single O vacancy near where Al₂O₃ meets the As-terminated (001) face of In₀.₅Ga₀.₅As, 1.8 Å into the amorphous Al2O3 from interface 1, the upper As-terminated (001) face of In0.5Ga0.5As against Al2O3 by TASK (remark: one site in one model; one charge is only metastable; the same calculation in HSE06 missed its lab check) => (0/-1) charge transition level above the VBM of In₀.₅Ga₀.₅As 1.14 eV, (0/-2) charge transition level above the VBM of In₀.₅Ga₀.₅As 1.10 eV, (-1/-2) charge transition level above the VBM of In₀.₅Ga₀.₅As 1.05 eV